DFT results

a C dangling bond (backed by three Si) near the interface of SiO2 on the polar faces of 4H-SiC (0.8 Å into the 4H-SiC from interface 2, the C face, (000-1), of 4H-SiC against SiO2, total charge 0, reaction: C-H + HCl → C-Cl + H2) was studied in HISS + transition-state theory with a kT/h prefactor (remark: one path at one site in one model; the reactants have a lower arrangement; not checked against measurements), where its log10 of the zero-point-corrected forward rate per second (at 125 °C) equals -65.7 and its log10 of the zero-point-corrected forward rate per second (at 400 °C) equals -33.4. Within RPBE + transition-state theory with a kT/h prefactor, V_O near the SiO2/Si(001) interface (0.0 Å into the Si from interface 1, total charge 0, reaction: Si-Si + NH3 → Si-NH2 + H-Si) (remark: one path at one site in one model; the bonds that change differ from those named; may include a change elsewhere in the stack; more than one step, with one saddle converged; not checked against measurements) is found to have a log10 of the zero-point-corrected forward rate per second (at 125 °C) of -10.7, a log10 of the zero-point-corrected forward rate per second (at 400 °C) of -0.8, a log10 of the zero-point-corrected reverse rate per second (at 125 °C) of -2.7 and a log10 of the zero-point-corrected reverse rate per second (at 400 °C) of 3.9. A Si dangling bond (backed by two Si and one Ge, a centre of the Pb family) near the interface of SiO2 on Si0.5Ge0.5(001) strained to Si (0.9 Å into the Si0.5Ge0.5 from interface 1, total charge 0, reaction: Si-F + H2O → Si-OH + HF) was studied in r2SCAN + transition-state theory with a kT/h prefactor (remark: one path at one site in one model; the reactants have a lower arrangement; not checked against measurements), where its log10 of the zero-point-corrected forward rate per second (at 125 °C) equals 2.8 and its log10 of the zero-point-corrected forward rate per second (at 400 °C) equals 7.2. Within r2SCAN+rVV10 + transition-state theory with a kT/h prefactor, an O vacancy near the interface of the (001) face of monoclinic ZrO2 on amorphous SiO2 (0.2 Å into the monoclinic ZrO2 from interface 1, total charge 0, reaction: the O vacancy + H2 → 2 H on its cations) (remark: one path at one site in one model; not checked against measurements) is found to have a log10 of the zero-point-corrected forward rate per second (at 125 °C) of 4.4, a log10 of the zero-point-corrected forward rate per second (at 400 °C) of 8.1, a log10 of the zero-point-corrected reverse rate per second (at 125 °C) of -6.4 and a log10 of the zero-point-corrected reverse rate per second (at 400 °C) of 1.7. Within HSE06+D3(BJ) + transition-state theory with a kT/h prefactor, an O vacancy near the interface of amorphous Al2O3 on monolayer MoS2 (2.6 Å into the amorphous Al2O3 from interface 2, total charge +1, reaction: H in the O vacancy → the vacancy + H on a nearby anion) (remark: one path at one site in one model; not checked against measurements) is found to have a log10 of the zero-point-corrected forward rate per second (at 125 °C) of -11.4, a log10 of the zero-point-corrected forward rate per second (at 400 °C) of -1.2, a log10 of the zero-point-corrected reverse rate per second (at 125 °C) of 6.3 and a log10 of the zero-point-corrected reverse rate per second (at 400 °C) of 9.2. Within HISS + transition-state theory with a kT/h prefactor, an O vacancy near the interface of orthorhombic HfO2(100) on amorphous SiO2 (0.3 Å into the orthorhombic HfO2 from interface 1, total charge 0, reaction: the O vacancy + H2 → 2 H on its cations) (remark: one path at one site in one model; the bonds that change differ from those named; not checked against measurements) is found to have a log10 of the zero-point-corrected forward rate per second (at 125 °C) of -5.9, a log10 of the zero-point-corrected forward rate per second (at 400 °C) of 2.0, a log10 of the zero-point-corrected reverse rate per second (at 125 °C) of -11.6 and a log10 of the zero-point-corrected reverse rate per second (at 400 °C) of -1.4. a carbon dangling bond back-bonded to three silicon atoms near the interface of Al2O3 with the (0001) face of 4H-SiC (0.9 Å into the 4H-SiC from interface 2, the C face, (000-1), of 4H-SiC against Al2O3, total charge 0, reaction: C-H + H′2 → C-H′ + HH′) was studied in HISS + transition-state theory with a kT/h prefactor (remark: one path at one site in one model; more than one step, with one saddle converged; the same calculation in HSE06 missed its lab check), where its log10 of the zero-point-corrected forward rate per second (at 125 °C) equals -7.2, its log10 of the zero-point-corrected forward rate per second (at 400 °C) equals 1.2, its log10 of the zero-point-corrected reverse rate per second (at 125 °C) equals -7.5 and its log10 of the zero-point-corrected reverse rate per second (at 400 °C) equals 1.1. Within RPBE + transition-state theory with a kT/h prefactor, a regular Al-O bond near the interface of Al2O3 on In-terminated InAs(001) (2.4 Å into the amorphous Al2O3 from interface 1, the upper cation-terminated (001) face of InAs against Al2O3, total charge 0, reaction: among the atoms of Al-O + H2, a step that breaks O-Al, O-Al, Al-O, Al-O, Al-O, Al-O and H-H and forms In-H, Al-O, Al-O, O-Al and O-H) (remark: one path at one site in one model; a more direct path may be much lower; HSE06 and r2SCAN have different tops; not checked against measurements) is found to have a log10 of the zero-point-corrected forward rate per second (at 125 °C) of -0.2, a log10 of the zero-point-corrected forward rate per second (at 400 °C) of 5.4, a log10 of the zero-point-corrected reverse rate per second (at 125 °C) of 2.2 and a log10 of the zero-point-corrected reverse rate per second (at 400 °C) of 6.8. V_O near the GeO2/Ge(001) interface (1.9 Å into the amorphous GeO2 from interface 1, total charge 0, reaction: Ge-Ge + H2O → Ge-OH + H-Ge) was studied in r2SCAN+rVV10 + transition-state theory with a kT/h prefactor (remark: one path at one site in one model; may include a change elsewhere in the stack; not checked against measurements), where its log10 of the zero-point-corrected forward rate per second (at 125 °C) equals -7.0 and its log10 of the zero-point-corrected forward rate per second (at 400 °C) equals 1.4. Within r2SCAN + transition-state theory with a kT/h prefactor, a Ge dangling bond with three Ge back-bonds in the near-interface region of Ge(001) covered by SiO2 (1.1 Å into the Ge from interface 2, total charge +1, reaction: Ge-H + H in a bond of the channel → bare Ge + H2) (remark: one path at one site in one model; not checked against measurements) is found to have a log10 of the zero-point-corrected forward rate per second (at 125 °C) of 1.9 and a log10 of the zero-point-corrected forward rate per second (at 400 °C) of 6.6. Within HSE06 + transition-state theory with a kT/h prefactor, oxygen vacancy (V_O) in the vicinity of the HfO2/GaN(0001) interface (2.5 Å into the amorphous HfO2 from interface 1, the Ga face, (0001), of GaN against HfO2, total charge +1, reaction: H in the O vacancy → the vacancy + H on a nearby anion) (remark: one path at one site in one model; not checked against measurements) is found to have a log10 of the zero-point-corrected forward rate per second (at 125 °C) of -16.2 and a log10 of the zero-point-corrected forward rate per second (at 400 °C) of -4.1. Within r2SCAN + transition-state theory with a kT/h prefactor, an O vacancy near the interface of Al2O3 on As-terminated GaAs(001) (2.5 Å into the amorphous Al2O3 from interface 1, the upper As-terminated (001) face of GaAs against Al2O3, total charge +1, reaction: H in the O vacancy → the vacancy + H on a nearby anion) (remark: one path at one site in one model; not checked against measurements) is found to have a log10 of the zero-point-corrected forward rate per second (at 125 °C) of -13.6 and a log10 of the zero-point-corrected forward rate per second (at 400 °C) of -2.5. a regular Si-O bond near the interface of SiO2 on GaN(1-100) (1.3 Å into the amorphous SiO2 from interface 1, total charge 0, reaction: among the atoms of Si-O + a free H atom, a step that forms O-H) was studied in r2SCAN+rVV10 + transition-state theory with a kT/h prefactor (remark: one path at one site in one model; a more direct path may be much lower; not checked against measurements), where its log10 of the zero-point-corrected forward rate per second (at 125 °C) equals 1.3 and its log10 of the zero-point-corrected forward rate per second (at 400 °C) equals 6.3. dangling bond on a silicon atom with two Si and one O nearest neighbors, in the vicinity of the HfSiO4/Si(001) interface (0.7 Å into the Si from interface 1, the upper (001) face of Si against HfSiO4, total charge 0, reaction: Si-H + HF → Si-F + H2) was studied in HISS + transition-state theory with a kT/h prefactor (remark: one path at one site in one model; not checked against measurements), where its log10 of the zero-point-corrected forward rate per second (at 125 °C) equals 6.3, its log10 of the zero-point-corrected forward rate per second (at 400 °C) equals 9.2, its log10 of the zero-point-corrected reverse rate per second (at 125 °C) equals -8.2 and its log10 of the zero-point-corrected reverse rate per second (at 400 °C) equals 0.7. Within r2SCAN + transition-state theory with a kT/h prefactor, a regular Ga-O bond near the interface of Al2O3 on In0.5Ga0.5As(110) (0.0 Å into the amorphous Al2O3 from interface 1, the upper (110) face of In0.5Ga0.5As against Al2O3, total charge 0, reaction: Ga-O + H2 → Ga-H + H-O) (remark: one path at one site in one model; not checked against measurements) is found to have a log10 of the zero-point-corrected forward rate per second (at 125 °C) of 5.3 and a log10 of the zero-point-corrected forward rate per second (at 400 °C) of 8.7. Within RPBE + transition-state theory with a kT/h prefactor, a near-interface N dangling bond with mixed back bonds (two Ga, one Al) for Si3N4 on polar-oriented Al0.25Ga0.75N (1.0 Å into the Al0.25Ga0.75N from interface 2, the N face, (000-1), of Al0.25Ga0.75N against Si3N4, total charge 0, reaction: N-H → bare N + H on a nearby anion) (remark: one path at one site in one model; the bonds that change differ from those named; not checked against measurements) is found to have a log10 of the zero-point-corrected forward rate per second (at 125 °C) of 7.9, a log10 of the zero-point-corrected forward rate per second (at 400 °C) of 10.2, a log10 of the zero-point-corrected reverse rate per second (at 125 °C) of -2.0 and a log10 of the zero-point-corrected reverse rate per second (at 400 °C) of 4.3. Within HISS + transition-state theory with a kT/h prefactor, dangling bond on a germanium atom with two Ge and one O nearest neighbors, in the vicinity of the Al2O3/Ge(001) interface (0.9 Å into the Ge from interface 1, the upper (001) face of Ge against Al2O3, total charge 0, reaction: Ge-H → bare Ge + H in a nearby bond) (remark: one path at one site in one model; the bonds that change differ from those named; not checked against measurements) is found to have a log10 of the zero-point-corrected forward rate per second (at 125 °C) of -15.6, a log10 of the zero-point-corrected forward rate per second (at 400 °C) of -3.7, a log10 of the zero-point-corrected reverse rate per second (at 125 °C) of -8.2 and a log10 of the zero-point-corrected reverse rate per second (at 400 °C) of 0.7.